Within HSE06 ΔSCF on r²SCAN geometries, a substitutional silver impurity at the zinc site (Ag(Zn)) in zinc-blende SZn (charge -1, atom: S with 3 Zn at 2.28 Å and 1 Ag at 2.49 Å, 2.5 Å from the defect) (remark: such values missed their lab check, which had only other elements) is found to have a S 2p binding energy shift with respect to the pristine bulk of -0.85 eV.